Simulation summary

- F⁻-induced Si–N bond scission in Si(NHSiH3)(OH)2-NHSiH3 (a cluster representing silicon nitride) in water, plus 3 explicit H2O, etchant conc. 1 M, proceeding associatively: ωB97M-V/SMD//B3LYP-D4 (remark: this method missed its lab check) product complex (PC) electronic energy relative to infinitely separated reactants -66.4 kJ/mol
- amorphous InGaZnO_x (In/Ga/Zn molar ratio 3/1/1), O atom (bonded to 2 In and 1 Zn; to 3 In and 1 Zn without the defect; 2.57 Å from the defect) at an O vacancy holding one H (charge -1; as H on metal; the missing O was bonded to 2 In and 1 Ga; nearest metals Ga at 1.9 Å, In at 2.2 Å, In at 2.5 Å, In at 3.5 Å and In at 3.7 Å): LAK on r2SCAN geometries (remark: such values missed their lab check; a learned potential made the glass; it may ionize in a larger cell; metals trap two of the electrons, and in HSE06 such forms are almost never as stable as charge +1) ¹⁷O C_Q 2.22 MHz
- gaseous ScCl3(OH2): PBE0-D3(BJ) permanent dipole moment 5.11 D, orbital energy of the HOMO -8.74 eV, theoretical E_LUMO − E_HOMO 6.85 eV, E_ZPVE 75.0 kJ/mol, S°_298 397 J/(mol K), harmonic wavenumber of the strongest infrared band 474 1/cm
- gaseous NiCl2(OH2), name: aquadichloronickel: binary-encounter-Bethe (BEB) theory on Hartree-Fock orbitals with an ωB97M-V threshold (remark: not checked against measurements; Hartree-Fock's electronic state may differ from DFT's) electron-impact TICS at 100 eV 11.0 Å², electron-impact TICS at 200 eV 9.06 Å², electron-impact TICS at 500 eV 5.60 Å², electron-impact TICS at 1000 eV 3.49 Å²
- gas-phase dissociative electron attachment e⁻ + SiF4(PMe3) → SiF3(PMe3) + F⁻: PBE0-D3(BJ)//ωB97X-D3(BJ) (remark: not checked against measurements) 0 K thermochemical threshold energy 3.07 eV
- wurtzite AlN (P63mc), As on N's site, charge +3, spin 1/2, about C1 symmetry, nucleus: As with 1 N at 1.97 Å and 4 Al at 2.28 to 2.53 Å, part of the defect and with the most spin: r2SCAN on HSE06 geometries ⁷⁵As nuclear quadrupole coupling constant -365 MHz, ∫(ρ↑ − ρ↓) dV over the atom's Voronoi cell 0.482 electrons
- surface reaction HI_ads + Cl_ads → HCl_ads + I_ads on Ru(0001): optB88-vdW//rev-vdW-DF2 (remark: the same calculation in rev-vdW-DF2 missed its lab check; a lower minimum lies just before the saddle) ETS − EIS, with the reactants adsorbed separately as the initial state 0.08 eV
- HNMe2 adsorbed on α-cristobalite SiO2(101) with 4.9 F per nm², associative (non-dissociative) adsorption at 0.61 nm⁻²: r2SCAN+rVV10 (remark: not checked against measurements) adsorption energy, negative when adsorption is favourable -0.70 eV
- polar orthorhombic (Pca21) HfO2 with Ca on 3.12% of the cation sites and compensating vacancies on 1.56% of the O sites, (111) thin film under -2% biaxial strain, one quasirandom Hf31CaO63 supercell: r2SCAN+rVV10 mean BEC of Ca 2.57 e, mean BEC of Hf 5.17 e, mean BEC of O -2.59 e
- a-GaZnO (Ga:Zn = 1:5), Zn atom (bonded to 4 O at 1.90 to 2.03 Å), undefected host, quenched structure no. 1: HSE06 on r2SCAN geometries (remark: such values missed their lab check; a learned potential made the glass) C_Q(⁶⁷Zn) -26.0 MHz
- GaAs (gallium arsenide) (F-43m), interstitial copper at a coherent (111) twin boundary, rotation twin, charge state +1, relative to its most stable bulk site on the lower-energy side of the polar boundary: r2SCAN (VASP) (remark: not checked against measurements; uncertain by about 0.005 eV from the potential step across the fault) relative energy of the site coordinated by 4 As, 3.7 Å from the fault centre towards the cation-terminated face -0.015 eV, relative energy of the site coordinated by 3 As and 3 Ga atoms, 4.6 Å from the fault centre towards the cation-terminated face 0.012 eV, site energy E_site for a position adjacent to 3 As and 3 Ga, offset 5.2 Å from the middle of the fault toward the anion-polar face 0.021 eV, relative energy of the site coordinated by 3 As and 3 Ga atoms, 6.7 Å from the fault centre towards the cation-terminated face 0.009 eV
- clean TiN(100), MoO2Cl2 adsorbed on a full inhibitor layer of ethanethiol (bound by EtSH → C2H5S* + ½ H2; 5.0 per nm²), less one molecule per cell,, supercell area of 1.78 nm²: r2SCAN+rVV10 (remark: its electronic state is in doubt; the inhibitors move aside, over an unknown barrier) closest Mo···S contact, Mo of the molecule to S of an inhibitor 2.61 angstrom, shortest oxygen–titanium distance, from the molecule to the surface 1.90 angstrom, z(Mo, precursor) − z(top heavy atom, undisturbed layer) -1.6 angstrom, q_Bader of the adsorbed molecule -1.20 e
- gaseous CF2I2, name: difluorodiiodomethane: PBE0-D3(BJ)//ωB97X-D3(BJ) vertical ionization potential 9.44 eV
- Ta2Si (ditantalum silicide) (I4/mcm), randomly distributed Si vacancies, Si-site fraction 19%, overall site fraction 6.2/100, no phonons, direction-averaged: PBEsol + Kubo-Greenwood (remark: not checked against measurements; may be somewhat high, as the method gives the perfect crystal a resistivity too; spin-orbit coupling, which is left out, would probably raise it) ρ_res 100 μΩ-cm, residual electrical resistivity normalized by defect concentration 16 μΩ cm per % of sites
- dissociation of adsorbed BH3 into adsorbed BH2 and H on (CH3)3CN-precovered Mo(110) (2.9 (CH3)3CN per nm²), A = 1.75 nm²: optB88-vdW//rev-vdW-DF2 (remark: the same calculation in rev-vdW-DF2 missed its lab check on clean surfaces' barriers; the barrier may be too high, as the path starts above the reactants' lowest state; any barrier to entering the layer is left out) saddle-point energy with respect to the gaseous reactant -2.28 eV
- a-InGaZnO4 cooled at a rate of 3 × 10¹² K/s, O atom (bonded to 1 In, 1 Ga and 1 Zn; 2.99 Å from the defect) at an O vacancy (charge 0; the missing O was bonded to 2 In, 1 Ga and 1 Zn; nearest metals Ga at 1.5 Å, Zn at 1.8 Å, In at 2.0 Å, In at 2.5 Å and Zn at 3.3 Å): HSE06 on r2SCAN geometries (remark: such values missed their lab check; a learned potential made the glass) ¹⁷O C_Q 5.93 MHz